Computed values

At the hybrid DFT (HSE06) level, the S_O–Cu_Zn center in wurtzite ZnO (P6₃mc, no. 186) (charge 0, spin 1/2, about Cs symmetry, nucleus: Zn with 3 O at 1.96 Å and 1 S at 2.25 Å, 3.66 Å from the atom with the most spin, mean of 2 alike) (remark: the isotropic part lacks core polarization) shows a smallest-magnitude principal value of the ⁶⁷Zn hyperfine tensor of -1.98 MHz, a ⁶⁷Zn HFC tensor eigenvalue of intermediate magnitude of -2.22 MHz and a ⁶⁷Zn A-tensor principal value (largest by magnitude) of -2.68 MHz.